Computed values

crystal	space group	system	functional	remark	net spin magnetization integrated over the cell [Bohr magnetons]	maximum spin magnetic moment on a single atom [Bohr magnetons]
F7 Fe4 O1	Imm2	Ru(Fe) defect (site 1 of 3), 1/12 substitution	r2SCAN	doubtful: the moment doesn't fit the electron count, so bands are partly filled on this k-mesh	3.929	3.825
La2 O9 W2	P-1	Sr(La) defect (site 2 of 2), 1/4 substitution	LDA	-	0.999	0.427
Ca1 In2 O6 Ti1	R3	v(Ti)^{0} defect, supercell of 40 atoms	r2SCAN+D3(BJ)	-	4	0.595
Ga3 Ge2 O14 Sr3 Ta1	P321	Fe(Ge) defect, 1/4 substitution	AM05	-	4	2.964
Fe1 H2 O5 P1	C2/c	N(O) defect (next to 2 H), 3.33% N doping	PBEsol	not the ground state; doubtful: the cell isn't fully relaxed	29	3.902
Mn1 N4 P1 Zn2	Fmm2	Ge(P) defect, 1/4 substitution	r2SCAN+rVV10	doubtful	0.434	3.488
Be1 Mg1 Te4 Zn2	P3m1	Al(Zn) defect (site 1 of 2), 1/8 substitution	r2SCAN	doubtful: the moment doesn't fit the electron count, so bands are partly filled on this k-mesh	0.501	0.048
LiSbF6	R-3	Zn substituting for Li, 1 in 4	r2SCAN	doubtful	0.407	0.027
BaAg2SiSTe3	P1	Bi substituting for Te (site 3 of 3), 16.7% Bi	PBEsol	doubtful	0.209	0.035
Ba2HfS4	P21/m	neutral Hf-on-Ba antisite (6-fold site), 28-atom cell	r2SCAN+rVV10	-	2	0.699
Ba2 Pb1 Se4 Sr1	P2/m	Pb(Se)^{0} defect (next to 3 Ba, 2 Pb and 1 Sr), supercell of 32 atoms	r2SCAN+rVV10	-	2	0.702
Ca5 H1 P3	P6_3/mcm	Ca(i)^{0} defect, supercell of 36 atoms	r2SCAN	doubtful: the moment doesn't fit the electron count, so bands are partly filled on this k-mesh	1.12	0.088
O4 U1 Y1	I4_1/amd	Pa(U) defect, 1/4 substitution	LDA+U	-	3	0.887
Mo4AlS8	F-43m	In substituting for Mo, 1 in 8	HSE06	-	0.997	0.225
akimotoite (MgSiO3)	R-3	Br substituting for O, 4.17% Br	PBEsol	-	1	0.182
O6 Ra1 Sb2	P-31m	Sn(Sb) defect, 1/12 substitution	r2SCAN	-	1	0.117